Calculated properties

ordered PbS₀.₇₅Se₀.₂₅ [Cmmm, orthorhombic]
functional: PBEsol0
remark: doubtful: it includes the strain energy of another functional's geometry
relative energy vs. I4/mmm ordering: -2.570 meV per atom